With PET-OMat-S+D3(BJ) (machine-learned potential), we obtain for a Sb-for-Se substitution (Sb_Se) (site 5 of 5) in SSe₅Sn₂Ti (space group P3m1) (1 in 20) a substitutional energy of 1.41 eV.
With DFT (PBEsol), we obtain for a Cd-for-Zn substitution (Cd_Zn) in intermetallic NiZnAl₄ (space group I422) (1 in 4) a substitutional energy of 1.23 eV.